Calculated properties

| Compound | Functional | Remark | Result |
|---|---|---|---|
| amorphous Ge35S50Te15 | r2SCAN+rVV10 | a learned potential made the glass | density 3.521 g/cm³; Young's modulus 20.5 GPa; mean coordination 2.69; mean bond length 2.334 Å; formation energy -0.202 eV/atom |
| amorphous Zr66Ni34 | r2SCAN | a learned potential made the glass | density 7.130 g/cm³; mean coordination 12.3; mean bond length 2.988 Å; formation energy -0.192 eV/atom |
| amorphous Si58Al28Y14 oxynitride with 36% N | a learned potential | - | density 3.170 g/cm³; number density 80.80 atoms/nm³; mean coordination of the cations 4.423 |
| amorphous Ga5Ge18Te77 | r2SCAN+rVV10 | a learned potential made the glass | density 5.495 g/cm³; Young's modulus 20.8 GPa; mean coordination 2.61; mean bond length 2.708 Å; formation energy 0.0293 eV/atom |
| amorphous Al0.39Sn0.32Zn0.29O1.515 | r2SCAN+rVV10 | a learned potential made the glass | density 5.059 g/cm³; Young's modulus 124 GPa; mean coordination of the cations 4.88; mean bond length 1.951 Å; formation energy -2.27 eV/atom |
| amorphous Ge28S43Se7Te22 | r2SCAN+rVV10 | a learned potential made the glass | density 3.734 g/cm³; Young's modulus 16.9 GPa; mean coordination 2.57; mean bond length 2.357 Å; formation energy -0.185 eV/atom |
| amorphous Hf0.57La0.32Y0.11O1.785 | r2SCAN+rVV10 | a learned potential made the glass | density 7.869 g/cm³; Young's modulus 118 GPa; mean coordination of the cations 6.55; mean bond length 2.261 Å; formation energy -3.77 eV/atom |
| amorphous Ga0.45Sn0.35Zn0.2O1.575 | r2SCAN+rVV10 | a learned potential made the glass | density 6.023 g/cm³; Young's modulus 125 GPa; mean coordination of the cations 5.11; mean bond length 1.993 Å; formation energy -1.83 eV/atom |
| amorphous Al0.8Si0.14Zr0.06O1.6 | r2SCAN+rVV10 | a learned potential made the glass | density 3.251 g/cm³; Young's modulus 143 GPa; mean coordination of the cations 4.64; mean bond length 1.818 Å; formation energy -3.20 eV/atom |
| amorphous Al68La26Ti6 oxide | r2SCAN+rVV10 | a learned potential made the glass | density 4.238 g/cm³; Young's modulus 110 GPa; mean coordination of the cations 5.22; mean bond length 2.071 Å; formation energy -3.40 eV/atom |
| amorphous Al0.37Zr0.35La0.28OxNy (N/(N+O) = 0.49) | r2SCAN+rVV10 | a learned potential made the glass | density 5.122 g/cm³; Young's modulus 123 GPa; mean coordination of the cations 5.29; mean bond length 2.201 Å; formation energy -2.51 eV/atom |
| amorphous W68Y20Al12 | r2SCAN | a learned potential made the glass | density 12.65 g/cm³; mean coordination 12.3; mean bond length 2.993 Å; formation energy 0.320 eV/atom |
| amorphous Si82Ba18 oxide | r2SCAN+rVV10 | a learned potential made the glass | density 2.967 g/cm³; Young's modulus 58.3 GPa; mean coordination of the cations 4.58; mean bond length 1.968 Å; formation energy -3.05 eV/atom |
| amorphous Ge12Se38Sn11Te39 | r2SCAN+rVV10 | a learned potential made the glass | density 5.125 g/cm³; Young's modulus 18.8 GPa; mean coordination 2.57; mean bond length 2.617 Å; formation energy -0.0955 eV/atom |
| amorphous Co0.9P0.1 | r2SCAN | a learned potential made the glass | density 8.519 g/cm³; mean coordination 12.4; mean bond length 2.491 Å; formation energy 0.00898 eV/atom |
| amorphous Ge8S83Se9 | r2SCAN+rVV10 | a learned potential made the glass | density 2.401 g/cm³; Young's modulus 10.7 GPa; mean coordination 2.16; mean bond length 2.139 Å; formation energy 0.00220 eV/atom |